First-principles data

Task: estimate the DFT (r²SCAN) result for CrRh2VO6 [R3] (start: r²SCAN).
Answer: band gap of the r2SCAN starting point for G0W0 0.80 eV

Q: What does DFT (r²SCAN) give for Sr2MnO4 [I4/mmm] (start: r²SCAN)?
A: The band gap of the r2SCAN starting point for G0W0 is 1.11 eV.

Task: estimate the DFT (r²SCAN) result for rock-salt manganese(II) oxide [#225] (start: r²SCAN).
Answer: band gap of the r2SCAN starting point for G0W0 1.64 eV

Task: estimate the DFT (r²SCAN) result for B2 Mn1 O4 [#15] (start: r²SCAN).
Answer: band gap of the r2SCAN starting point for G0W0 3.62 eV